{"compound": "Rb2SrCaAsP", "space_group": "Pm, monoclinic", "system": "uniaxially strained by -1.5% along [100]", "method": "TM", "m_e* [m0]": 0.25}